Simulation summary

Calculations on an O atom (bonded to 3 In and 1 Zn; 3.50 Å from the defect) at interstitial H (charge -1; as a hydroxyl; nearest metals Zn at 2.5 Å, In at 2.6 Å, In at 2.7 Å, Zn at 2.8 Å and In at 2.8 Å) in amorphous In-Zn oxide (In:Zn = 1:1) with HSE06 on r2SCAN geometries (remark: such values missed their lab check; a learned potential made the glass; it may ionize in a larger cell; metals trap two of the electrons, and in HSE06 such forms are almost never as stable as charge +1; includes a lasting rearrangement of the glass) yield a C_Q(¹⁷O) of -3.15 MHz. With LDA on r2SCAN+rVV10 geometries, we obtain for a free-standing (110) film of 8 cation layers cut from polar orthorhombic (Pca21) Hf0.5Zr0.5O2 (polar axis c, Hf and Zr in alternate planes, with 3 NH3 taken up on each face per 37 Å² cell) (remark: not checked against measurements; some molecules are loosely bound and turn easily; sensitive to the arrangement of H) a magnitude of the vacuum potential step across the slab of 0.01 eV. Calculations on the reaction SiI2OH* → SiIOH* + I* on Si-terminated Mo3Si(110) with rev-vdW-DF2 (remark: not checked against measurements) yield a surface reaction energy ΔE, each adsorbate in its own cell of 0.10 eV. With RPBE, we obtain for PtAg3 in Pm-3m (remark: not checked against measurements) a ρ₀λ product (constant mean free path approximation) of 11.2 ×10⁻¹⁶ Ω m². With B3LYP-D4/C-PCM, we obtain for the aqueous cleavage of the In-O bond of In(OH)2(H2O)-OSn(OH)3 (a cluster model of an oxide of In, Ga, Zn or Sn, such as IGZO or ITO) by OH⁻ (3 more waters included explicitly, 1 mol dm⁻³ etchant, proceeds by hydrolysis) (remark: this method missed its lab check; the metal has fewer neighbors than in many solids, so may react far more easily than its film; the metal may hold too few waters; ωB97M-V's barriers on metals are below measured ones; forms with a further bridge, which can be much lower, were left out) a ΔG(lower → upper point) at T = 25 °C using the barrier-determining pair from ωB97M-V of 36.9 kJ mol⁻¹. With DFT (r2SCAN), we obtain for hexagonal wurtzite Al0.67Sc0.33N with a cation-site Mg fraction of 8.33% and an anion-site O fraction of 8.33% (fully relaxed Al28Sc16Mg4N44O4 supercell, one special quasi-random structure) an open-circuit longitudinal sound velocity along the c axis of 8.57 km/s. With HSE06 ΔSCF, we obtain for a Hf atom (bonded to 8 O at 2.10 to 2.38 Å; 5.0 Å into the amorphous HfO2 from the interface) in a stack of HfO2 film on the Ge(001) substrate (remark: atoms' shifts narrowly missed their lab check; one small model of the interface; the frozen core made Hf's shifts 21% too large in test molecules) a Hf 4f binding energy shift relative to the average inside the amorphous HfO2 of 0.35 eV. With DFT (r2SCAN), we obtain for a Ga atom (neighbours O at 1.82, 1.84, 1.85 and 1.90 Å; nearest metal Zn at 3.17 Å; 4.66 Å from the defect) at an O vacancy (charge +1; the missing O was bonded to 2 Ga and 1 Zn; nearest metals Zn at 1.8 Å, Ga at 1.8 Å, Ga at 2.9 Å, Ga at 3.2 Å and Ga at 3.2 Å) in non-crystalline In–Ga–Zn oxide with [In]:[Ga]:[Zn] = 1:2:1 (remark: a learned potential made the glass; this form is never the stable one in HSE06) a s-channel spin population in the atom's projector augmented-wave sphere of 0.002 electrons, a p spin population ρp inside the atom's PAW sphere of 0.002 electrons and an on-site d spin population (PAW sphere) of 0.001 electrons. With hybrid DFT (HSE06), we obtain for an O atom (bonded to 2 Si at 1.61 to 1.66 Å with an angle of 148°; 3.4 Å from the defect's centre; 1.3 Å into the amorphous SiO2 from the interface) at a Si dangling bond (backed by three Si, a model of the Pb1 centre) (charge -1; 0.9 Å into the Si from the interface) in a stack of atomistic model 2 of SiO2 on the (001) surface of silicon (remark: one small model of the interface) a net charge on O from ground-state IAO population analysis of -0.91 e. With optB86b-vdW, we obtain for HfS2 on GaS (antiparallel heterobilayer, AbbA CbA stacking) (stacking sequence read from the bottom up, capital letters denote anions, lattice-matched by strain) (remark: not checked against measurements) a potential step (top vacuum minus bottom vacuum) of -30.7 mV, a rigid-layer shear mode frequency of 17.3 cm-1 and a layer-breathing mode (LBM) frequency for rigid layers of 31.3 cm-1. Calculations on a Cu_Al center in monoclinic CuAl in C2/m (Al site, Wyckoff position 2d, β = 125°) with r2SCAN + dilute-defect thermodynamics (remark: not checked against measurements) yield a low-T effective defect formation energy, E_f^eff, for the on-stoichiometry crystal of 0.44 eV. Calculations on H3PO4 attack on a GaCl2(H2O)-PH2 cluster representing GaP with Ga–P bond rupture in aqueous medium (1 M etchant, 3 more waters treated explicitly, bond from the metal to the incoming group forms first) with PBE0-D3(BJ)/SMD//B3LYP-D4 (remark: this method missed its lab check; includes the metal's uptake of water; the metal may hold too few waters) yield a relative free energy of the product complex (PC) at 25 °C, with the sum of the isolated reactants set to zero of -15.9 kJ mol⁻¹. With ωB97M-V on a saddle from the learned potential OrbMol-v2, we obtain for IrCl(CO)2 + Si2H6 → Ir(SiH3)2Cl(CO)2 (gas phase, oxidative addition) (remark: not checked against measurements; DFT didn't confirm this saddle) an electronic energy change from the separated reactants to the transition structure on the singlet potential energy surface of -84.0 kJ mol⁻¹. With r2SCAN+rVV10 on rev-vdW-DF2 geometries, we obtain for an ordered monolayer of the silanetriol C8H20O3Si (O-H* + R-Si(OH)3 → O-Si(OH)2R* + H2O, R = octyl) on (0001) face of beta-Si3N4 covered with 6.0 OH and 6.0 NH per nm² (grafting density 2 molecules/nm², 1 per simulation cell) (remark: this kind of calculation missed its lab check; such changes were mostly too negative; the silanes aren't cross-linked) a work function shift relative to the uncoated surface, from the vacuum potential step in the absence of band bending of -0.81 eV. Calculations on the unimolecular decomposition of TeO2Br(g) to TeOBr(g) and O(g) with r2SCAN-D4//ωB97X-D3(BJ) (remark: not checked against measurements) yield a D_0 of 2.66 eV. With hybrid DFT (HSE06), we obtain for wurtzite AlN doped with 41.7% Er on the cation sites (σ = 0, monodomain, single SQS configuration, Al28Er20N48) (remark: the same calculation in r2SCAN+rVV10 missed its lab check) a piezoelectric coefficient d33 of 23.8 pm/V, a piezoelectric coefficient d31 of -10.1 pm/V, a piezoelectric coefficient d15 of -4.3 pm/V and a d33,f (clamped film, along c) of 11.26 pm/V. With PBEsol on rescaled r2SCAN geometries, we obtain for the S–vacancy complex in cubic copper (Cu) in Fm-3m (S at a site neighboring 12 Cu) (remark: not checked against measurements) a ZPE-uncorrected E_bind(S_i–vacancy) with attraction taken as positive of 3.35 eV and a S–vacancy binding energy (relative to interstitial S, positive for attraction, with r2SCAN ZPE correction) of 3.39 eV. With DFT-PBEsol, we obtain for O in an interstice of the coincidence-type interphase boundary between (110)-oriented tetragonal WSi2 and (0001)-oriented, Ta-terminated WC-type TaN (one solute per 0.71 nm² of interface, lattice-matched at 4:9 surface cells with a 0.2° twist, mismatch strain of 3.1% and 2.3% taken up by TaN) (remark: not checked against measurements; an idealized interface, with no sites tried inside the TaN) a ground-state-site segregation energy from an interstitial site in bulk WSi2 (negative if energetically favourable) of -4.15 eV. Calculations on the Al_Hf–Si_Hf center in o-hafnium oxide in Pca21 (charge -3, C1 symmetry, local vibrational mode: the highest of 2, mainly a stretch of O-Si) with HSE06 at r2SCAN's lattice (remark: its lab check passed, but had no case like this) yield a vibrational frequency in the harmonic approximation of 863 cm-1. Calculations on an O atom (bonded to 1 In and 3 Zn; 2.46 Å from the defect) at an O vacancy holding two H (charge +2; as one H on metal and a hydroxyl; the missing O was bonded to 3 In; nearest metals In at 2.1 Å, In at 2.5 Å, Zn at 2.8 Å, In at 2.9 Å and Zn at 3.4 Å) in non-crystalline In–Ga–Zn oxide with [In]:[Ga]:[Zn] = 4:2:3 with LAK on r2SCAN geometries (remark: such values missed their lab check; a learned potential made the glass) yield a C_Q(¹⁷O) of 3.28 MHz. With r2SCAN+rVV10, we obtain for one Cs atom on free-standing graphene with a six-atom hole (one ring) whose 6 rim atoms are replaced by O (where it lands) (remark: the spin state depends on the k-mesh) an atomic moment of cesium by Hirshfeld analysis of 0.00 μB and a total magnetic moment of 0.65 μB. With RPBE + harmonic transition-state theory on rescaled rev-vdW-DF2 geometries and vibrations, we obtain for H diffusion into the Ru(0001) surface (hydrogen coverage 1.7 nm⁻², from the most favorable site on the surface to the most favorable one at most 2.15 Å beneath it, neglecting quantum tunneling) a base-10 logarithm of the rate constant in s⁻¹ at 200 °C of 1.9, a base-10 logarithm of the rate constant in s⁻¹ at 300 °C of 3.9 and a base-10 logarithm of the rate constant in s⁻¹ at 400 °C of 5.3. Calculations on a substrate-free layer, 0.45 nm thick, parallel to the (110) plane of tetragonal molybdenum disilicide (MoSi2) in I4/mmm (2 atomic layers thick, [1-10] transport direction, T = 300 K) with DFT (r2SCAN) (remark: not checked against measurements) yield a ballistic conductance per unit width of 3.99 G₀/nm, a ballistic electrical conductance divided by cross-section area of 0.683 ×10¹⁵ S/m², a ballistic conductance per unit area normalised by its bulk value of 6.07 and a conductivity normalised by its bulk value at the same constant τ of 5.00. Calculations on a short-circuited Cu(111)/HfO2(001)/Cu(111) capacitor with a polar Pca2_1 film (single-domain film of 8 cation layers, sharp interfaces, fcc Cu electrodes strained to the film lattice, P relative to cubic fluorite) with PBEsol on r2SCAN+rVV10 geometries (remark: the same calculation in r2SCAN+rVV10 missed its lab check; the electrode is strained by up to 5.3%; includes any change in the interface's bonding) yield a ΔφBn on switching P from pointing toward the electrode to pointing away from it of -0.22 eV.